First-principles data

SrLaH4 (P4/mmm)
functional: DFT (r2SCAN)
theoretical band-gap energy: 0.00 eV

RbClF2 (P4/mmm, #123)
functional: hybrid DFT (HSE06)
theoretical band-gap energy: 4.50 eV

intermetallic Zr2TiZn3 (R-3m, #166)
functional: DFT (r2SCAN)
theoretical band-gap energy: 0.00 eV

barium titanate (BaTiO3) (I4cm, #108)
functional: hybrid DFT (HSE06)
theoretical band-gap energy: 3.49 eV
experimental value: BaTiO3 (tetragonal, P4mm): band gap = 3.3 eV

sodium barium arsenide (Na4BaAs2) (R-3m, #166), start: r²SCAN
functional: GW (G₀W₀@r²SCAN)
theoretical band-gap energy: 1.64 eV

Rb3Ba3SbAs2 (P-62m)
functional: r²SCAN+rVV10
theoretical band-gap energy: 0.86 eV

rubidium lutetium oxide (RbLuO2) (I-42d, #122)
functional: hybrid DFT (HSE06)
theoretical band-gap energy: 4.39 eV

potassium vanadium tungsten oxide (KVWO6) (P4_1, #76)
functional: hybrid DFT (HSE06)
theoretical band-gap energy: 3.94 eV